Calculated properties

Rh3In5GaTe in Fmm2, (011) surface by r2SCAN => surface energy 0.95 J/m2
Hg4Ti2Te3S in P-3m1 by r2SCAN => energy above competing phases 54 meV/atom, cohesive energy 2.67 eV/atom, states at Fermi level 0.34 per eV per atom
TlGdSe2 in R-3m by r2SCAN => net moment 0.00 μB/atom
Bi2Ge2S5 in Pnma by r2SCAN => density 5.48 g/cm³, energy above competing phases 64 meV/atom, cohesive energy 3.32 eV/atom
Mg2FeIr2 in C2/m, (001) surface by r2SCAN => surface energy 1.09 J/m2
MgHg2Cd2Te5 in I-4m2 by r2SCAN+rVV10 => density 6.22 g/cm³, energy above competing phases 4 meV/atom, cohesive energy 2.32 eV/atom
Rb2LiAlAs2 in Pmmn, (120) surface by HSE06, as a correction to r2SCAN+rVV10 (remark: about 0.5 eV less on a face of like energy; a learned potential puts a cut that couldn't be used 0.06 J/m² lower) => ionisation energy by HSE06 3.11 eV, electron affinity by HSE06 at the most stable face 2.06 eV
RuZn3 in Pm-3m, (111) surface by RPBE => adsorption energy of H by RPBE -0.44 eV, adsorption energy of S by RPBE -0.92 eV, adsorption energy of H less that of S by RPBE 0.48 eV
NiMnF8 in P-421m by r2SCAN+rVV10 => volume 10.8 Å³/atom
Pd2AlBi in P4/nmm by r2SCAN => volume 19.1 Å³/atom
CsCu4As2 in R-3m by r2SCAN => density 6.55 g/cm³, cohesive energy 3.35 eV/atom, states at Fermi level 0.272 per eV per atom
MgGaAlO4 in P4122 by HSE06 => theoretical least direct gap 5.58 eV, theoretical band gap with spin-orbit coupling 5.57 eV
NaCrTiO4 in Pmmn by r2SCAN => largest atomic moment 2.36 μB, magnetisation 0.00 T, lead of parallel spins over the best other order -15 meV per magnetic atom
Ta2OsAu in P4/nmm by r2SCAN => bulk modulus 225 GPa
Ba3HfTi2N6 in C2/m by r2SCAN => density 6.42 g/cm³, energy above competing phases 8 meV/atom, cohesive energy 5.75 eV/atom
MoTeSe in P-6m2 by r2SCAN+rVV10 => theoretical band gap 0.54 eV